Simulation summary

With r²SCAN, we obtain for Hf3Pd2AuAl3 in P-62m a field gradient Vzz (Au) of -10.1 ×10²¹ V/m², a field gradient's asymmetry (Au) of 0.00, a quadrupole coupling size (Au) of 134 MHz and a highest NQR line (Au) of 66.9 MHz.